Simulation summary

Fe3V2Si in P6_3/mmc; r2SCAN; shear modulus G: 112 GPa; elastic modulus (E): 270 GPa; lateral contraction ratio ν: 0.21; crystal density: 6.81 g/cc; incompressibility K: 156 GPa; universal anisotropy index A^U: 0.47
Zn3CuLa4 in P4/mmm; r2SCAN; shear modulus G: 24.6 GPa; elastic modulus (E): 63.6 GPa; lateral contraction ratio ν: 0.29; crystal density: 6.53 g/cc; incompressibility K: 50.8 GPa; universal anisotropy index A^U: 0.47
RuLa3Te2 in I4/mmm; r2SCAN+rVV10; shear modulus G: 25.8 GPa; elastic modulus (E): 66.6 GPa; lateral contraction ratio ν: 0.29; crystal density: 6.76 g/cc; incompressibility K: 53.2 GPa; universal anisotropy index A^U: 1.5
Cd2Cs3F7 in I4/mmm; r2SCAN; shear modulus G: 18.2 GPa; elastic modulus (E): 48.4 GPa; lateral contraction ratio ν: 0.33; crystal density: 5.29 g/cc; incompressibility K: 46.4 GPa; universal anisotropy index A^U: 0.88